Simulation summary

Compound	Symmetry	System	experimental value	Theory	Theoretical smallest direct gap [eV]
GeSi2N4	R3m	under 7.5 GPa pressure	-	GLLB-SC	4.851
wurtzite SiC	-	initialized in the wurtzite phase	SiC (3C, F-43m): smallest direct gap 6.0 eV (298 K)	HSE06 hybrid DFT	5.095
GeSi2O6	C2	+4.5% [010]/[100] shear strain	-	GW (G0W0 from PBE)	7.966
CaSO4	F-43m	+0.5% axial strain in the [001] direction	-	HSE06@PBE	6.684
ordered Sn0.25Ge0.75O2	Immm	+0.8% axial strain in the [010] direction	-	HSE06@PBE	2.953
Pb2HgS3	P3m1	-	-	HSE06@PBE	1.327
In6P5As	R3	-	-	HSE06@PBE	0.922
HfTiCl8	P2	-1.5% uniaxial strain along [001]	-	HSE06 hybrid DFT	3.746